When BSc₅Se₄ (I4/m) is calculated with r²SCAN, the magnetic moment is 0.00 Bohr magnetons per atom.
We ran r²SCAN on Au₂Mg₅Sr (Immm) and found that its formation energy from the elements is -0.46 eV/atom.